Simulation summary

Fe5SiO8 [P2_1/c]
functional: r2SCAN+U
formation energy: -1.9 eV/atom

MgMnGe [P4/nmm]
functional: PBEsol+DMFT at 600 K with a fixed double counting
magnetic ions' share of the states at the poorer edge of the gap by DMFT, taken as 0 if there is no gap or a wide band sets it: 0.00 %
mean lasting moment of the Mn atoms by DMFT: 2.99 μB

CaCd3O4 [Cmmm]
functional: DFT-r2SCAN
bulk modulus: 140 GPa

CoAs2O4 [P42/mbc]
functional: r2SCAN+U
formation energy: -1.4 eV/atom